## PdAgZnAl [P42/mmc]
HSE06 results
remark: doubtful
density of states within about 0.4 eV of the Fermi level: 0.203 states/eV per atom

## LiGa3 [Pm-3m]
HISS results
density of states within about 0.4 eV of the Fermi level: 0.223 states/eV per atom

## orthorhombic AsBiGa2Sn4 [Aem2]
SG4 results
density of states within about 0.4 eV of the Fermi level: 0.176 states/eV per atom

## monoclinic Ge4Pb5Si7 [Pm], +1.8% shear strain between [010] and [001]
PBEsol results
density of states within about 0.4 eV of the Fermi level: 0.234 states/eV per atom
energy relative to the unstrained cell: 0.400 meV/atom
shear stress: 0.272 GPa

## PdTa2O6 [Cmmm]
PBEsol results
density of states within about 0.4 eV of the Fermi level: 0.396 states/eV per atom
energy relative to the P42/mnm order: 36.87 meV/atom

## cubic AlCo8Fe4Si3 [Pm-3m]
LDA results
density of states within about 0.4 eV of the Fermi level: 1.108 states/eV per atom
spin polarisation near the Fermi level: -65.60 %
largest spin moment on one atom: 2.644 μB

## monoclinic B8MnV5 [C2], -1.5% biaxial strain in the (100) plane, other dimensions held
PBEsol results
density of states within about 0.4 eV of the Fermi level: 0.484 states/eV per atom
energy relative to the unstrained cell: 8.509 meV/atom
mean in-plane stress, positive in tension: -11.91 GPa
spin polarisation near the Fermi level: 1.61 %

## monoclinic CuGeP3Si [Cm], -0.75% biaxial strain in the (100) plane
r2SCAN results
density of states within about 0.4 eV of the Fermi level: 0.162 states/eV per atom
energy relative to the unstrained cell: 1.384 meV/atom
mean in-plane stress, positive in tension: -1.513 GPa